ordered MgSn0.5Ge0.5O3 (R3) was studied in MACE-MPA-0 (machine-learned potential) (remark: without LO-TO splitting), where its ω_max(Γ) equals 634 cm⁻¹.
A two-dimensional (2D) nanosheet of ordered W0.5Mo0.5O3 was studied in PBE (remark: doubtful), where its electron affinity (EA) equals 6.88 eV.
Within r2SCAN, BiAlPAs (R3m) is found to have an E_form of -0.15 eV/atom.
GdNi2Si3 (I4/mmm) was studied in PBE+U, where its E_form equals -0.67 eV/atom.
Within PET-MAD-S 1.6 (machine-learned potential), ordered Zn0.8Cd0.2Se0.2Te0.8 (P4mm) is found to have an E_form of -0.03 eV/atom.
Within PET-MAD-S 1.6 (machine-learned potential), Cu2CdTiS4 (I-42m) (-0.75% biaxial strain in the (110) plane) is found to have a V/N of 19.9 Å3/atom.
ordered Hg0.5Zn0.5S0.5Se0.5 (R3m) (-1% [0001] uniaxial strain) was studied in r2SCAN, where its calculated energy band gap equals 0.75 eV.
Within PBEsol, Pt2In3Al (Cmmm) (-3% biaxial strain in the (001) plane) is found to have a longest Pt bond length in the first coordination shell of 2.788 Å and an ε_zz (z normal to the (001) plane) of 3.296 %.